When a surface O atom (bonded to Si, and to Al of the adsorbate; 0.5 Å below the adsorbate-free surface's top heavy atom; one of 2 alike) beside the adsorbed product of the step O-H* + O-AlMe(OiPr)* → (O)2Al(OiPr)* + CH4 (earlier: AlMe2(OiPr) monomer binds at O-H and loses Me as CH4) on a-SiO2 functionalized with OH at 4.1 groups/nm² (coverage 0.69 per nm²) is calculated with PBEsol ΔSCF on r2SCAN+rVV10 geometries (remark: its lab check passed, but had no case like this; one small patch, and a learned potential made the glass; the surface is metastable, as it has a lower form; the product may have lower forms), the O 1s binding energy (referenced to the vacuum level of the adsorbate-free surface, calibrated to one measured line) is 537.38 eV and the O 1s binding energy shift relative to the substrate peak is -0.78 eV.